Q: What does HSE06+D3(BJ) give for ordered In0.5Ga0.5GeTe3 (P312, no. 149)?
A: The volume is 28.8 Å³ per atom.

Q: What does PBEsol give for La4Co2ZnCd2 (Pm)?
A: The volume is 23.6 Å³ per atom.

Task: estimate the r2SCAN result for Cu2InAlS2Se2 (C2).
Answer: volume 21.3 Å³ per atom

Task: estimate the PBEsol result for Cu3Si (Pm-3m).
Answer: volume 11.7 Å³ per atom

Task: estimate the PBEsol result for Pd2TiSiGe (I4mm, no. 107).
Answer: volume 15.5 Å³ per atom

Task: estimate the PBEsol result for Al3Ni2Mn (P4/mmm, no. 123).
Answer: volume 12.0 Å³ per atom

Q: What does PBEsol give for Al2Pd5 (C2/c, no. 15)?
A: The volume is 14.3 Å³ per atom.

Task: estimate the SG4 result for CdNbVO6 (Amm2).
Answer: volume 18.6 Å³ per atom

Q: What does PBEsol give for Mg2Sn3Se2Te3 (Immm, no. 71)?
A: The volume is 27.3 Å³ per atom.

Q: What does PET-MAD-S 1.6 (machine-learned potential) give for ZnAu2Sc (Fm-3m, no. 225)?
A: The volume is 17.3 Å³ per atom.

Q: What does PET-OMAD-S (machine-learned potential) give for B4PAsSb2 (R3m, no. 160)?
A: The volume is 15.1 Å³ per atom.

Task: estimate the PET-OMat-S (machine-learned potential) result for Co2FeGe (Fm-3m, no. 225).
Answer: volume 11.8 Å³ per atom